Calculated properties

## [PdCl(OH)(H2O)2]⁰(aq), SP-4 geometry, singlet spin state
ωB97M-V/SMD//B3LYP-D4 with no outer waters results
HOMO energy level (E_HOMO): -9.478 eV
orbital energy of the possibly diffuse LUMO: -0.121 eV
continuum solvation energy: -123.1 kJ mol⁻¹
total dipole μ_tot: 10.42 D